DFT results

Calculations on the (101̄3) LaZnPb surface [P6₃/mmc, no. 194] with DFT-r2SCAN yield a surface energy of 0.95 J/m². Calculations on K₃Bi₂I₆Br₃ [P3̄m1, no. 164] with r²SCAN+rVV10 yield a volume of 43.2 Å³ per atom. Calculations on Bi₂Sn₂S₅ [P3̄m1, no. 164] with vdW-DF-cx yield a net moment of 0.00 μB per atom. Calculations on the (221) BiMg₂VO₆ surface [Cmcm, no. 63] with DFT-r2SCAN yield a surface energy of 0.84 J/m². With DFT-r2SCAN, we obtain for Tb₂SiO₄Se [Pbcm, no. 57] (remark: 4f levels left out) a calculated band gap of 3.17 eV. With r²SCAN+rVV10, we obtain for Pd₇Se₄ [P2₁2₁2, no. 18] a volume of 17.3 Å³ per atom. With G₀W₀@r²SCAN (with r²SCAN's spin-orbit coupling added), we obtain for MgCd₂Te₃ [Cc, no. 9] a calculated least direct gap by G0W0 with spin-orbit coupling of 2.26 eV and a calculated excess of the least direct gap over the band gap by G0W0 with spin-orbit coupling of 0.00 eV. With DFT-r2SCAN, we obtain for Ac₃Rh₂ [R3̄, no. 148] a volume of 29.6 Å³ per atom. With DFT-r2SCAN, we obtain for the (012) Zr₂SeS₂ surface [Fddd, no. 70] a surface energy of 0.63 J/m². Calculations on (NO2)8TaSb7F48 [Immm] with optB86b-vdW yield a net moment of 0.00 μB per atom. With r²SCAN+rVV10, we obtain for the (100) Sc₆Te₂Se surface [Pnma, no. 62] a surface energy of 1.01 J/m². Calculations on LaTe₃ [Cmcm, no. 63] with r²SCAN+rVV10 yield a barrier to sliding of 3.96 meV/Å² and a barrier to sliding, at the harder gap if there are two of 3.96 meV/Å². With HSE06 with spin-orbit coupling, we obtain for BaBiBS₄ [C2/m, no. 12] an excess of the least direct gap over the band gap by HSE06 with spin-orbit coupling of 0.26 eV and a narrowing of HSE06's band gap by spin-orbit coupling of 0.33 eV. With DFT-r2SCAN, we obtain for the (102) surface of Ta5Ga3 [I4/mcm] a work function of 4.41 eV. With DFT-r2SCAN, we obtain for Cr₃Al [P4/mmm, no. 123] an energy of formation of -0.09 eV per atom. With DFT-r2SCAN, we obtain for neutral V_Ga in SrAu₂Ga₂ [P4/nmm, no. 129] (under gallium-rich conditions) a defect formation energy of 1.02 eV. With DFT-HSE06, we obtain for InGaSnO5 [P2/m] a calculated band gap of 3.29 eV. With r²SCAN+rVV10, against HSE06's band edges, we obtain for Naᵢ in W₂NCl₉ [P2₁/c, no. 14] a defect's donor level, below the conduction-band bottom of 0.72 eV and a defect's deepest level, from the nearer band edge of 0.72 eV. With DFT-r2SCAN, we obtain for Hf₂TiC₂ [C2/m, no. 12] an elongation of the equilibrium shape of 1.09, a flatness of the equilibrium shape of 1.02, a share of the equilibrium shape on its main form of face of 35 %, a mean surface energy of the equilibrium shape of 2.01 J/m², a formation energy of a 5 nm particle of -0.620 eV per atom and a sphericity of the equilibrium shape of 0.84. With r²SCAN+rVV10, we obtain for rocksalt RbI [Fm3̄m, no. 225] an energy of formation of -1.71 eV per atom. When it is measured, the formation enthalpy is -80.6 kcal/mol (single crystal, 298 K). Calculations on Lu₈Y₇GaO₁₆(O₂)₈ [Cm, no. 8] with DFT-r2SCAN yield a net moment of 0.00 μB per atom. With r²SCAN+rVV10, we obtain for CaGa₂Te₄ [I422, no. 97] a volume of 30.9 Å³ per atom. Calculations on Ag₃AsSe₄ [P2₁, no. 4] (NM calculation) with r²SCAN+rVV10 yield a volume of 24.0 Å³ per atom. Calculations on ZrO2 [P42/nmc] with r²SCAN, quasi-harmonic to first order yield a mean linear thermal expansion at 300 K by r2SCAN of 10.6 10⁻⁶/K, a mean linear thermal expansion from 300 to 1000 K by r2SCAN of 11.9 10⁻⁶/K, a mean Grüneisen parameter at 300 K by r2SCAN of 2.02 and a thermal pressure coefficient at 300 K by r2SCAN of 5.58 MPa/K. In the lab, it shows a linear thermal expansion coefficient of 10 10⁻⁶/K (tetragonal, ceramic, yttria-stabilised (Y-TZP)). With DFT-r2SCAN, we obtain for the (101̄) Sr₂MgWO₆ surface [P2₁/c, no. 14] a surface energy of 1.34 J/m². With r²SCAN+rVV10, we obtain for Ba₂MgCu₂ [R3̄m, no. 166] a density of 4.22 g/cm³, an energy above competing phases of 69 meV/atom, a cohesive energy of 2.90 eV/atom and a states at Fermi level of 0.78 per eV per atom. Calculations on LiRh₃ [Imm2, no. 44] with DFT-r2SCAN yield a volume of 13.2 Å³ per atom. Calculations on the (010) LiNi₃AlO₅ surface [Cm, no. 8] with r²SCAN+U yield an ionization potential of 5.29 eV. With DFT-HSE06, we obtain for Tl₂Ti₂O₅ [C2/m, no. 12] a calculated band gap of 3.26 eV. Calculations on Sc5SiSe4 [I4/m] with r²SCAN+rVV10 yield a density of 4.66 g/cm³, an energy above competing phases of 4 meV/atom, a cohesive energy of 5.36 eV/atom and a states at Fermi level of 0.47 per eV per atom. Calculations on the (101) Nb₁₂InSn₃ surface [Pmmm, no. 47] with DFT-r2SCAN yield a work function of 4.06 eV. Calculations on the (100) surface of Sr3Ga2O6 [P21] with r²SCAN+rVV10 (remark: from the mean of two faces 0.7 eV apart) yield a semilocal ionisation energy of 4.45 eV and a semilocal electron affinity of 0.82 eV.